Simulation summary

formula, space group, functional, ΔHf [eV/atom]
AlGaAuCuTe₄, I4̄, HSE06, -0.42